Task: estimate the r²SCAN+rVV10 result for a Nb atom (bonded to 5 Cl, and to 3 O of the surface) of intact adsorbed NbCl5 on bare α-Al2O3(0001) (coverage 0.73 per nm²) (remark: at best metastable, as a reacted form is lower).
Answer: shortest Nb–Cl bond length 2.37 Å, longest Nb–Cl bond length 2.62 Å, shortest Nb(adsorbate)–O(surface) bond length 2.13 Å, d_max(Nb–O) to the surface 2.36 Å and height along the surface normal, measured from the adsorbate-free slab's topmost heavy atom 1.7 Å